Relaxed structures from a DFT study of Ga on Si's site at the Si core of the basal 90° Shockley partial in SiC (P63mc)

They can include metastable forms and reference structures, such as a clean host or a free molecule. Learned potentials proposed many of the starting structures, and made any amorphous part.

The defect in the dipole's cell (C448GaSi447, net moment 1 μB), relaxed in r2SCAN:
896
Lattice="19.5304 -20.1947 -1.4829 17.7455 20.1947 1.5496 0 0 12.3107" pbc="T T T"
C 7.01 -2.978 -0.085
Si 5.332 -2.253 -0.103
C 19.1 -17.97 -0.032
Si 20.9 -17.346 -0.034
C 20.983 -15.452 -0.01
C 15.688 -15.422 -0.011
Si 17.462 -14.8 -0.006
Si 22.776 -14.828 -0.004
C 17.499 -12.907 0.014
C 22.814 -12.923 0.022
Si 15.737 -12.273 0.015
Si 21.041 -12.287 0.021
Si 26.389 -12.317 0.045
C 10.43 -10.411 0.024
C 15.736 -10.394 0.033
C 21.052 -10.393 0.039
Si 13.964 -9.775 0.033
Si 19.272 -9.76 0.04
Si 24.619 -9.751 0.048
C 8.648 -7.949 0.005
Si 10.42 -7.354 0.037
C 31.808 -5.315 0.031
Si 6.934 -4.851 -0.033
Si 28.174 -4.58 0.035
C 33.725 -2.808 -0.002
C 28.159 -2.608 0.001
Si 31.952 -2.151 -0.014
C 26.399 -10.4 0.051
C 13.941 -7.897 0.051
C 19.25 -7.864 0.059
C 24.614 -7.835 0.062
C 29.972 -7.827 0.052
Si 15.697 -7.257 0.06
Si 21.022 -7.232 0.064
Si 26.397 -7.182 0.064
C 10.412 -5.505 0.061
C 15.645 -5.373 0.084
C 20.969 -5.34 0.084
C 26.38 -5.262 0.076
Si 12.139 -4.817 0.084
Si 17.393 -4.726 0.088
Si 22.739 -4.695 0.09
C 12.084 -2.932 0.131
C 17.279 -2.834 0.111
C 22.624 -2.8 0.118
Si 15.483 -2.218 0.122
Si 20.797 -2.187 0.114
Si 26.204 -2.088 0.105
C 15.257 -0.333 0.15
C 20.582 -0.303 0.133
Si 18.775 0.323 0.125
Si 10.32 -2.406 0.156
C 25.785 -0.274 0.172
Si 13.429 0.279 0.196
Si 24.036 0.359 0.155
C 9.897 -0.573 0.452
C 8.309 -0.558 1.1
C 4.435 -2.875 1.448
Si 7.889 -2.39 1.441
C 2.929 -0.318 1.413
C 29.506 -0.18 1.35
Si 4.758 0.292 1.365
Si 31.375 0.404 1.449
C 4.937 2.183 1.43
Si 6.778 2.767 1.438
Si 18.244 -17.332 1.509
C 23.657 -15.473 1.531
C 18.328 -15.441 1.529
Si 14.836 -14.771 1.533
Si 20.11 -14.812 1.533
Si 7.766 -7.348 1.537
C 7.779 -5.493 1.52
C 30.98 -2.749 1.536
Si 2.711 -2.214 1.451
Si 34.663 -2.185 1.529
Si 29.173 -2.063 1.516
C 34.872 -0.291 1.496
Si 36.679 0.334 1.504
C 31.575 2.283 1.508
Si 33.357 2.885 1.518
Si 28.173 3.035 1.525
C 6.82 4.675 1.494
C 28.193 4.883 1.545
Si 29.954 5.462 1.542
Si 10.429 10.436 1.543
C 15.799 12.31 1.531
C 21.099 12.284 1.533
Si 17.583 12.932 1.528
Si 22.871 12.888 1.534
Si 12.24 12.975 1.53
C 17.642 14.825 1.507
C 22.907 14.765 1.511
Si 14.094 15.487 1.506
Si 19.433 15.452 1.501
C 19.551 17.35 1.47
Si 17.807 17.996 1.473
C 14.859 -12.89 1.552
C 20.151 -12.914 1.555
C 25.488 -12.947 1.576
Si 13.094 -12.266 1.553
Si 18.383 -12.282 1.556
Si 23.712 -12.297 1.567
C 13.089 -10.401 1.569
C 18.388 -10.394 1.575
C 23.725 -10.392 1.583
Si 11.314 -9.803 1.566
Si 16.614 -9.763 1.576
Si 21.942 -9.756 1.582
Si 27.291 -9.75 1.593
C 11.302 -7.942 1.577
C 16.588 -7.874 1.596
C 21.927 -7.853 1.6
C 27.295 -7.823 1.6
Si 13.054 -7.295 1.592
Si 18.352 -7.242 1.601
Si 23.706 -7.212 1.604
Si 29.078 -7.174 1.589
C 13.019 -5.422 1.619
C 18.295 -5.355 1.623
C 23.666 -5.314 1.623
C 29.088 -5.24 1.578
Si 9.542 -4.916 1.601
Si 14.753 -4.75 1.627
Si 20.055 -4.714 1.627
Si 30.916 -4.658 1.566
Si 25.446 -4.649 1.628
C 19.936 -2.821 1.65
C 10.511 2.085 1.648
C 15.941 2.202 1.647
C 21.258 2.229 1.64
C 26.451 2.468 1.614
Si 12.306 2.769 1.646
Si 17.705 2.837 1.636
Si 22.999 2.872 1.635
C 12.238 4.672 1.603
C 17.617 4.726 1.608
C 22.927 4.759 1.605
Si 8.627 5.286 1.56
Si 14.022 5.331 1.601
Si 19.383 5.364 1.603
Si 24.668 5.434 1.592
C 8.636 7.218 1.555
C 13.993 7.239 1.577
C 19.341 7.258 1.581
C 24.645 7.305 1.576
C 29.959 7.329 1.561
Si 12.205 7.863 1.569
Si 17.56 7.879 1.576
Si 22.871 7.895 1.577
Si 28.182 7.926 1.563
C 12.207 9.777 1.55
C 17.551 9.771 1.556
C 22.857 9.768 1.561
Si 15.776 10.407 1.551
Si 21.089 10.397 1.555
Si 26.398 10.383 1.565
C 9.557 -3.086 1.666
C 14.652 -2.858 1.659
C 25.357 -2.75 1.664
Si 12.868 -2.259 1.68
Si 18.128 -2.201 1.651
Si 23.496 -2.159 1.662
C 17.924 -0.316 1.665
C 23.242 -0.279 1.71
Si 16.109 0.309 1.679
Si 21.433 0.338 1.676
C 12.578 -0.376 1.762
Ga 26.564 0.529 1.788
Si 10.706 0.186 1.891
Si 7.492 0.207 2.747
C 5.619 -0.36 2.876
Si 28.9 0.576 2.939
C 19.102 -17.97 3.045
Si 20.901 -17.346 3.044
Si 6.934 -4.851 3.045
C 7.01 -2.978 2.993
Si 5.332 -2.253 2.974
C 32.22 -0.259 2.988
Si 2.071 0.321 2.96
Si 34.029 0.352 3.027
C 7.685 2.105 2.967
C 2.239 2.212 2.983
Si 4.055 2.825 2.977
Si 5.93 5.331 3.034
C 14.973 14.843 3.047
C 20.288 14.808 3.045
Si 22.069 15.423 3.041
Si 16.776 15.466 3.042
C 16.89 17.364 3.017
C 20.983 -15.452 3.068
C 15.692 -15.421 3.068
Si 17.465 -14.799 3.072
Si 22.776 -14.828 3.074
C 17.5 -12.907 3.092
C 22.814 -12.923 3.1
Si 15.738 -12.273 3.094
Si 21.042 -12.287 3.098
Si 26.389 -12.317 3.123
C 10.43 -10.411 3.102
C 15.737 -10.394 3.111
C 21.052 -10.392 3.117
C 26.399 -10.4 3.129
Si 13.964 -9.775 3.112
Si 19.272 -9.76 3.118
Si 24.619 -9.751 3.126
C 8.648 -7.949 3.082
C 13.941 -7.897 3.129
C 19.25 -7.864 3.137
C 24.615 -7.835 3.14
C 29.972 -7.827 3.129
Si 10.42 -7.354 3.115
Si 15.697 -7.257 3.137
Si 21.022 -7.232 3.142
Si 26.398 -7.183 3.142
C 10.412 -5.505 3.139
C 31.809 -5.315 3.106
Si 28.179 -4.586 3.12
C 33.728 -2.809 3.073
C 28.171 -2.619 3.095
Si 31.958 -2.15 3.061
C 34.202 2.241 3.053
C 29.012 2.411 3.062
Si 9.545 2.692 3.138
Si 30.774 2.957 3.059
C 9.528 4.626 3.118
C 14.937 4.71 3.146
C 20.28 4.737 3.146
C 25.55 4.841 3.137
C 30.816 4.825 3.079
Si 11.321 5.296 3.132
Si 16.712 5.353 3.142
Si 22.035 5.38 3.14
Si 27.305 5.473 3.092
C 11.311 7.219 3.11
C 16.672 7.252 3.118
C 21.998 7.268 3.119
C 27.298 7.333 3.101
Si 9.531 7.864 3.094
Si 14.886 7.872 3.113
Si 20.221 7.883 3.116
Si 25.521 7.916 3.111
C 9.537 9.787 3.083
C 14.882 9.772 3.093
C 20.208 9.768 3.097
C 25.512 9.776 3.105
Si 13.105 10.416 3.087
Si 18.438 10.404 3.091
Si 23.738 10.388 3.097
C 13.125 12.329 3.07
C 18.457 12.3 3.07
C 23.739 12.261 3.078
Si 14.918 12.945 3.066
Si 20.233 12.919 3.068
C 15.645 -5.373 3.161
C 20.969 -5.34 3.162
C 26.383 -5.264 3.157
Si 12.139 -4.817 3.161
Si 17.393 -4.727 3.166
Si 22.739 -4.696 3.168
C 12.084 -2.932 3.209
C 17.278 -2.835 3.188
C 22.625 -2.802 3.195
Si 10.32 -2.406 3.233
Si 15.483 -2.218 3.2
Si 20.798 -2.189 3.191
Si 26.235 -2.097 3.218
C 15.257 -0.333 3.227
C 20.585 -0.305 3.208
Si 18.776 0.322 3.201
C 13.247 2.171 3.197
C 18.611 2.215 3.178
C 23.887 2.258 3.181
Si 15.022 2.818 3.181
Si 20.364 2.85 3.173
Si 25.59 2.976 3.161
Si 13.429 0.279 3.274
Si 24.088 0.369 3.261
C 25.897 -0.271 3.436
C 9.897 -0.573 3.529
C 8.309 -0.558 4.178
C 29.657 -0.203 4.443
Si 4.758 0.292 4.443
C 4.435 -2.875 4.525
Si 7.889 -2.39 4.519
Si 2.711 -2.214 4.529
C 2.929 -0.318 4.49
Si 31.435 0.391 4.535
C 4.937 2.183 4.507
Si 6.778 2.767 4.515
C 19.552 17.35 4.547
Si 17.808 17.996 4.549
C 18.003 19.892 4.524
Si 18.247 -17.332 4.588
C 23.657 -15.472 4.609
C 18.329 -15.44 4.607
Si 14.835 -14.772 4.61
Si 20.111 -14.812 4.611
C 14.858 -12.891 4.629
C 20.151 -12.914 4.633
Si 13.093 -12.267 4.631
Si 18.384 -12.282 4.634
Si 23.712 -12.297 4.644
C 13.089 -10.402 4.646
Si 11.314 -9.803 4.644
Si 7.766 -7.348 4.615
C 7.779 -5.493 4.598
Si 30.924 -4.664 4.645
C 31.001 -2.763 4.616
Si 34.666 -2.185 4.606
Si 29.212 -2.064 4.594
C 34.874 -0.29 4.571
Si 36.681 0.334 4.58
C 31.591 2.28 4.588
Si 33.365 2.886 4.597
Si 28.166 3.032 4.621
C 6.82 4.675 4.571
C 28.181 4.877 4.624
Si 8.627 5.286 4.638
Si 29.95 5.458 4.623
C 8.636 7.218 4.632
C 29.956 7.326 4.639
Si 12.205 7.863 4.646
Si 28.181 7.926 4.642
C 12.207 9.777 4.628
C 17.551 9.771 4.634
C 22.856 9.768 4.638
Si 10.429 10.436 4.621
Si 15.776 10.407 4.628
Si 21.089 10.398 4.632
Si 26.398 10.383 4.642
C 15.799 12.31 4.608
C 21.099 12.284 4.611
Si 17.583 12.932 4.605
Si 22.871 12.888 4.612
Si 12.24 12.974 4.606
C 17.642 14.825 4.584
C 22.907 14.765 4.588
Si 14.095 15.486 4.582
Si 19.433 15.452 4.578
C 25.488 -12.947 4.654
C 18.389 -10.394 4.653
C 23.725 -10.392 4.66
Si 16.614 -9.763 4.654
Si 21.942 -9.757 4.66
Si 27.291 -9.751 4.671
C 11.302 -7.942 4.654
C 16.588 -7.874 4.673
C 21.927 -7.854 4.678
C 27.296 -7.824 4.678
Si 13.054 -7.295 4.67
Si 18.352 -7.242 4.679
Si 23.705 -7.215 4.682
Si 29.079 -7.176 4.669
C 13.019 -5.422 4.696
C 18.295 -5.355 4.7
C 23.663 -5.318 4.701
C 29.093 -5.242 4.658
Si 9.542 -4.916 4.679
Si 14.752 -4.751 4.705
Si 20.054 -4.714 4.705
Si 25.444 -4.658 4.709
C 9.557 -3.085 4.744
C 14.652 -2.858 4.736
C 19.935 -2.822 4.726
C 25.352 -2.769 4.748
Si 18.127 -2.202 4.728
Si 23.495 -2.164 4.738
C 17.923 -0.316 4.74
Si 21.431 0.338 4.747
C 10.511 2.085 4.725
C 15.941 2.202 4.724
C 21.258 2.229 4.715
C 26.439 2.386 4.712
Si 12.306 2.769 4.723
Si 17.705 2.837 4.713
Si 22.998 2.874 4.712
C 12.238 4.672 4.68
C 17.617 4.726 4.685
C 22.926 4.76 4.682
Si 14.022 5.331 4.679
Si 19.382 5.364 4.68
Si 24.667 5.435 4.67
C 13.993 7.239 4.655
C 19.341 7.258 4.658
C 24.644 7.305 4.654
Si 17.56 7.879 4.654
Si 22.87 7.896 4.654
Si 12.868 -2.259 4.757
C 12.578 -0.376 4.839
C 23.24 -0.282 4.782
Si 16.109 0.309 4.756
Si 10.706 0.186 4.968
Si 26.645 0.539 4.966
Si 7.492 0.207 5.825
Si 28.84 0.553 5.925
C 5.618 -0.36 5.954
Si 2.071 0.321 6.038
C 7.685 2.105 6.045
C 19.103 -17.97 6.124
Si 20.901 -17.346 6.122
C 20.984 -15.452 6.146
C 15.691 -15.423 6.144
Si 17.464 -14.8 6.149
Si 6.934 -4.851 6.122
C 7.01 -2.978 6.071
Si 5.331 -2.253 6.052
Si 31.97 -2.152 6.142
C 32.25 -0.264 6.078
Si 34.042 0.35 6.112
C 2.24 2.212 6.061
C 34.208 2.24 6.133
C 29.016 2.401 6.133
Si 4.055 2.825 6.054
Si 30.772 2.95 6.134
Si 5.93 5.331 6.111
C 13.125 12.329 6.148
C 18.457 12.3 6.148
Si 14.919 12.944 6.144
Si 20.233 12.919 6.145
C 14.973 14.841 6.124
C 20.288 14.808 6.122
Si 22.069 15.423 6.118
Si 16.776 15.465 6.119
C 16.892 17.364 6.094
Si 22.776 -14.828 6.152
C 17.5 -12.907 6.169
C 22.815 -12.923 6.178
Si 15.737 -12.273 6.171
Si 21.042 -12.287 6.176
Si 26.389 -12.317 6.201
C 10.429 -10.412 6.179
C 15.737 -10.394 6.189
C 21.052 -10.393 6.195
C 26.399 -10.4 6.206
Si 13.964 -9.776 6.189
Si 19.272 -9.76 6.196
Si 24.619 -9.751 6.204
C 8.648 -7.948 6.16
C 13.941 -7.898 6.207
C 19.25 -7.864 6.215
C 24.615 -7.835 6.218
C 29.973 -7.828 6.208
Si 10.42 -7.354 6.193
Si 15.696 -7.257 6.215
Si 21.022 -7.232 6.219
Si 26.4 -7.184 6.221
C 10.412 -5.505 6.217
C 15.644 -5.374 6.239
C 20.967 -5.341 6.239
C 26.385 -5.266 6.235
C 31.812 -5.319 6.186
Si 12.139 -4.817 6.239
Si 17.392 -4.727 6.243
Si 22.737 -4.696 6.245
Si 28.179 -4.582 6.195
C 33.736 -2.813 6.153
C 28.171 -2.605 6.164
Si 9.545 2.692 6.216
Si 20.362 2.85 6.249
Si 25.574 2.971 6.245
C 9.528 4.626 6.195
C 14.937 4.71 6.224
C 20.278 4.737 6.223
C 25.548 4.834 6.21
C 30.815 4.822 6.155
Si 11.322 5.296 6.21
Si 16.712 5.353 6.219
Si 22.033 5.381 6.217
Si 27.301 5.472 6.172
C 11.311 7.219 6.187
C 16.672 7.252 6.196
C 21.997 7.268 6.196
C 27.296 7.332 6.179
Si 9.531 7.864 6.172
Si 14.886 7.872 6.191
Si 20.221 7.883 6.193
Si 25.52 7.917 6.189
C 9.537 9.786 6.16
C 14.882 9.772 6.17
C 20.207 9.768 6.174
C 25.511 9.777 6.183
Si 13.105 10.416 6.164
Si 18.438 10.404 6.169
Si 23.738 10.388 6.175
C 23.739 12.261 6.156
C 12.084 -2.932 6.287
C 17.278 -2.835 6.265
C 22.621 -2.802 6.27
Si 10.32 -2.406 6.311
Si 15.482 -2.218 6.277
Si 20.795 -2.188 6.266
Si 26.222 -2.08 6.283
C 15.256 -0.333 6.304
C 20.582 -0.304 6.281
Si 18.774 0.323 6.276
Si 24.056 0.367 6.34
C 13.247 2.171 6.275
C 18.609 2.215 6.255
C 23.872 2.259 6.26
Si 15.022 2.818 6.258
Si 13.429 0.279 6.351
C 25.849 -0.223 6.452
C 9.897 -0.573 6.607
C 8.309 -0.558 7.256
C 29.628 -0.195 7.486
Si 4.757 0.293 7.521
C 4.435 -2.875 7.603
Si 7.889 -2.39 7.596
Si 2.711 -2.214 7.607
C 2.928 -0.318 7.569
Si 31.415 0.387 7.598
C 4.937 2.183 7.585
Si 6.778 2.767 7.593
C 6.82 4.675 7.649
C 19.552 17.35 7.625
Si 17.808 17.995 7.627
C 18.003 19.892 7.602
Si 18.245 -17.332 7.666
C 23.657 -15.473 7.687
C 18.329 -15.441 7.685
Si 14.834 -14.774 7.686
Si 20.111 -14.812 7.688
C 14.858 -12.892 7.706
C 20.151 -12.914 7.711
C 25.488 -12.948 7.732
Si 13.092 -12.268 7.708
Si 18.384 -12.282 7.712
Si 23.712 -12.297 7.722
C 13.089 -10.402 7.724
C 18.388 -10.394 7.73
C 23.725 -10.392 7.738
Si 11.314 -9.803 7.721
Si 16.614 -9.763 7.732
Si 21.942 -9.757 7.738
Si 27.292 -9.751 7.749
C 11.302 -7.942 7.732
Si 7.766 -7.348 7.693
Si 13.054 -7.295 7.747
Si 29.079 -7.174 7.745
C 7.779 -5.493 7.676
C 29.093 -5.239 7.734
Si 30.923 -4.662 7.722
C 30.999 -2.76 7.691
Si 34.669 -2.186 7.686
Si 29.208 -2.053 7.666
C 34.881 -0.292 7.655
Si 36.683 0.333 7.661
C 31.59 2.276 7.663
Si 33.363 2.884 7.674
Si 28.167 3.025 7.687
C 28.18 4.873 7.699
Si 8.627 5.286 7.716
Si 24.664 5.434 7.746
Si 29.949 5.455 7.698
C 8.636 7.217 7.71
C 13.993 7.239 7.733
C 19.34 7.258 7.735
C 24.643 7.304 7.73
C 29.955 7.324 7.716
Si 12.205 7.863 7.724
Si 17.56 7.879 7.732
Si 22.869 7.896 7.731
Si 28.18 7.926 7.719
C 12.207 9.777 7.706
C 17.55 9.771 7.711
C 22.856 9.768 7.716
Si 10.43 10.436 7.699
Si 15.776 10.407 7.706
Si 21.089 10.398 7.71
Si 26.398 10.384 7.72
C 15.799 12.31 7.686
C 21.099 12.284 7.689
Si 17.583 12.932 7.683
Si 22.871 12.888 7.69
Si 12.241 12.972 7.685
C 17.642 14.825 7.662
C 22.907 14.765 7.666
Si 14.098 15.484 7.661
Si 19.433 15.452 7.656
C 16.588 -7.874 7.751
C 21.927 -7.853 7.755
C 27.297 -7.825 7.755
Si 18.352 -7.242 7.756
Si 23.706 -7.213 7.76
C 13.019 -5.422 7.774
C 18.294 -5.355 7.778
C 23.664 -5.315 7.778
Si 9.542 -4.916 7.757
Si 14.753 -4.75 7.783
Si 20.053 -4.714 7.782
Si 25.444 -4.652 7.781
C 9.557 -3.085 7.821
C 14.652 -2.858 7.814
C 19.934 -2.822 7.803
C 25.349 -2.754 7.815
Si 12.868 -2.259 7.835
Si 18.126 -2.201 7.805
Si 23.485 -2.161 7.814
C 17.921 -0.316 7.817
Si 16.108 0.309 7.833
Si 21.418 0.337 7.825
C 10.511 2.085 7.803
C 15.941 2.202 7.802
C 21.251 2.229 7.793
C 26.433 2.391 7.786
Si 12.306 2.769 7.801
Si 17.704 2.837 7.79
Si 22.989 2.877 7.791
C 12.238 4.672 7.758
C 17.617 4.726 7.762
C 22.922 4.762 7.76
Si 14.022 5.331 7.757
Si 19.382 5.365 7.758
C 12.579 -0.376 7.917
C 23.215 -0.282 7.858
Si 10.706 0.186 8.046
Si 26.621 0.543 8.022
Si 7.492 0.207 8.903
C 5.618 -0.36 9.031
Si 28.827 0.55 8.979
C 7.01 -2.978 9.148
Si 5.332 -2.253 9.13
Si 2.07 0.321 9.118
C 7.685 2.105 9.123
C 2.239 2.212 9.139
Si 4.055 2.825 9.133
C 19.1 -17.97 9.203
Si 20.9 -17.346 9.2
C 20.983 -15.452 9.223
C 15.69 -15.423 9.221
Si 17.463 -14.801 9.226
Si 22.776 -14.828 9.229
C 17.5 -12.907 9.247
Si 15.737 -12.274 9.248
C 8.648 -7.949 9.238
Si 6.934 -4.851 9.2
C 33.733 -2.812 9.23
C 28.166 -2.604 9.238
Si 31.965 -2.151 9.218
C 32.236 -0.263 9.15
Si 34.033 0.35 9.187
C 34.206 2.24 9.21
C 29.01 2.397 9.204
Si 30.767 2.946 9.206
C 30.813 4.819 9.231
Si 5.93 5.331 9.189
Si 27.3 5.471 9.247
Si 9.531 7.863 9.25
C 9.537 9.785 9.238
C 14.883 9.772 9.248
Si 13.105 10.415 9.242
Si 18.438 10.404 9.247
C 13.126 12.328 9.226
C 18.456 12.3 9.225
C 23.739 12.261 9.234
Si 14.919 12.944 9.222
Si 20.233 12.919 9.223
C 14.975 14.841 9.203
C 20.287 14.808 9.2
Si 22.069 15.423 9.196
Si 16.777 15.465 9.197
C 16.894 17.363 9.173
C 22.814 -12.923 9.255
Si 21.041 -12.288 9.254
Si 26.389 -12.317 9.278
C 10.429 -10.412 9.257
C 15.737 -10.395 9.266
C 21.051 -10.393 9.272
C 26.399 -10.4 9.284
Si 13.964 -9.775 9.266
Si 19.272 -9.76 9.273
Si 24.619 -9.751 9.281
C 13.942 -7.897 9.284
C 19.249 -7.864 9.292
C 24.615 -7.835 9.295
C 29.973 -7.827 9.285
Si 10.42 -7.354 9.27
Si 15.697 -7.257 9.293
Si 21.021 -7.232 9.297
Si 26.399 -7.184 9.296
C 10.412 -5.505 9.294
C 15.645 -5.373 9.317
C 20.966 -5.341 9.317
C 26.383 -5.266 9.308
C 31.811 -5.318 9.263
Si 12.139 -4.817 9.317
Si 17.393 -4.726 9.321
Si 22.736 -4.697 9.322
Si 28.176 -4.58 9.27
C 17.279 -2.834 9.344
C 22.617 -2.804 9.347
Si 20.791 -2.188 9.344
C 18.607 2.215 9.333
C 23.866 2.26 9.334
Si 9.546 2.692 9.294
Si 15.022 2.818 9.336
Si 20.359 2.851 9.328
Si 25.568 2.974 9.32
C 9.529 4.626 9.273
C 14.938 4.71 9.302
C 20.277 4.738 9.301
C 25.545 4.836 9.285
Si 11.322 5.296 9.287
Si 16.712 5.353 9.297
Si 22.032 5.382 9.295
C 11.311 7.219 9.265
C 16.673 7.252 9.274
C 21.996 7.269 9.274
C 27.295 7.331 9.256
Si 14.886 7.872 9.269
Si 20.22 7.884 9.271
Si 25.52 7.917 9.265
C 20.207 9.768 9.252
C 25.511 9.777 9.259
Si 23.737 10.388 9.252
C 12.084 -2.932 9.364
Si 10.32 -2.406 9.389
Si 15.483 -2.218 9.355
Si 26.217 -2.08 9.354
C 15.257 -0.333 9.382
C 20.57 -0.304 9.358
Si 13.429 0.279 9.429
Si 18.769 0.323 9.354
Si 24.039 0.367 9.408
C 13.247 2.171 9.353
C 25.83 -0.224 9.496
C 9.897 -0.573 9.685
C 8.309 -0.558 10.333
C 2.929 -0.318 10.647
C 29.616 -0.197 10.557
Si 4.758 0.292 10.599
Si 18.242 -17.333 10.744
C 4.435 -2.875 10.681
Si 7.889 -2.39 10.674
Si 2.711 -2.214 10.685
Si 29.201 -2.055 10.741
C 34.866 -0.29 10.736
Si 36.676 0.334 10.741
Si 31.401 0.388 10.67
C 4.937 2.183 10.663
C 31.586 2.276 10.738
Si 6.778 2.767 10.671
Si 33.359 2.884 10.749
C 6.82 4.675 10.727
C 17.642 14.825 10.74
C 22.907 14.765 10.744
Si 14.097 15.484 10.738
Si 19.433 15.452 10.734
C 19.552 17.35 10.704
Si 17.808 17.995 10.706
C 18.002 19.892 10.683
C 23.656 -15.473 10.764
C 18.327 -15.441 10.762
Si 14.834 -14.773 10.763
Si 20.11 -14.813 10.766
C 14.858 -12.891 10.784
C 20.151 -12.914 10.788
C 25.488 -12.947 10.81
Si 13.094 -12.266 10.785
Si 18.383 -12.282 10.789
Si 23.712 -12.297 10.8
C 13.089 -10.401 10.801
C 18.388 -10.394 10.808
C 23.724 -10.392 10.816
Si 11.314 -9.803 10.799
Si 16.614 -9.763 10.809
Si 21.941 -9.757 10.815
Si 27.291 -9.75 10.826
C 11.302 -7.942 10.809
C 16.588 -7.874 10.829
C 21.926 -7.854 10.833
C 27.295 -7.823 10.833
Si 7.766 -7.348 10.77
Si 13.054 -7.295 10.825
Si 18.352 -7.242 10.834
Si 23.704 -7.214 10.837
Si 29.078 -7.174 10.822
C 7.779 -5.493 10.753
C 29.09 -5.239 10.81
Si 9.542 -4.916 10.834
Si 30.92 -4.661 10.798
C 30.993 -2.76 10.767
Si 34.663 -2.185 10.764
Si 28.162 3.026 10.758
C 12.238 4.672 10.836
C 17.617 4.726 10.841
C 22.923 4.762 10.837
C 28.179 4.874 10.775
Si 8.627 5.286 10.793
Si 14.022 5.331 10.834
Si 19.382 5.365 10.836
Si 24.663 5.439 10.822
Si 29.948 5.455 10.774
C 8.636 7.218 10.788
C 13.993 7.239 10.81
C 19.341 7.258 10.814
C 24.643 7.308 10.806
C 29.955 7.324 10.794
Si 12.205 7.863 10.802
Si 17.56 7.879 10.81
Si 22.869 7.897 10.809
Si 28.18 7.926 10.796
C 12.207 9.777 10.784
C 17.551 9.771 10.789
C 22.856 9.769 10.794
Si 10.43 10.436 10.777
Si 15.776 10.407 10.784
Si 21.088 10.398 10.788
Si 26.397 10.383 10.798
C 15.799 12.31 10.764
C 21.099 12.285 10.766
Si 17.583 12.932 10.761
Si 22.871 12.888 10.767
Si 12.241 12.973 10.763
C 13.019 -5.422 10.851
C 18.295 -5.354 10.856
C 23.661 -5.318 10.855
Si 14.753 -4.75 10.86
Si 20.054 -4.714 10.861
Si 25.441 -4.657 10.853
C 9.557 -3.086 10.899
C 14.652 -2.858 10.892
C 19.936 -2.821 10.883
C 25.343 -2.769 10.879
Si 12.868 -2.259 10.913
Si 18.128 -2.201 10.885
Si 23.483 -2.161 10.888
C 17.923 -0.315 10.898
C 23.197 -0.283 10.925
Si 16.109 0.309 10.912
Si 21.411 0.337 10.899
C 10.511 2.085 10.881
C 15.941 2.202 10.88
C 21.25 2.23 10.871
C 26.427 2.393 10.855
Si 12.306 2.769 10.879
Si 17.704 2.837 10.869
Si 22.99 2.876 10.87
C 12.579 -0.376 10.995
Si 10.706 0.186 11.124
Si 26.599 0.54 11.066
Si 7.492 0.207 11.98
Si 28.794 0.561 12.031
C 5.619 -0.36 12.109
C 32.201 -0.26 12.237
Si 2.071 0.321 12.194
C 7.685 2.105 12.2
C 2.239 2.212 12.216
Si 4.055 2.825 12.21
Si 34.019 0.352 12.27
C 34.199 2.24 12.288
C 29.008 2.4 12.276
Si 30.763 2.949 12.279
C 30.814 4.821 12.308
Si 5.93 5.331 12.267
Si 27.303 5.472 12.326
C 11.311 7.219 12.343
C 27.297 7.332 12.334
Si 9.531 7.864 12.327
Si 14.886 7.872 12.346
Si 20.221 7.883 12.349
Si 25.52 7.915 12.344
C 9.537 9.786 12.316
C 14.882 9.772 12.326
C 20.208 9.768 12.33
C 25.512 9.776 12.338
Si 13.105 10.416 12.32
Si 18.438 10.404 12.324
Si 23.738 10.388 12.33
C 13.125 12.329 12.304
C 18.457 12.3 12.303
C 23.739 12.261 12.311
Si 14.918 12.945 12.3
Si 20.233 12.919 12.301
C 14.973 14.842 12.281
C 20.288 14.808 12.278
Si 22.069 15.423 12.274
Si 16.776 15.466 12.275
C 16.89 17.364 12.251
C 13.247 2.171 12.431
C 18.61 2.215 12.412
C 23.874 2.258 12.41
Si 9.546 2.692 12.371
Si 15.022 2.818 12.414
Si 20.362 2.85 12.407
Si 25.577 2.985 12.394
C 9.528 4.626 12.351
C 14.937 4.71 12.38
C 20.279 4.737 12.38
C 25.545 4.847 12.357
Si 11.322 5.296 12.365
Si 16.712 5.353 12.375
Si 22.035 5.381 12.374
C 16.672 7.252 12.352
C 21.998 7.268 12.352
C 18.002 19.892 13.759
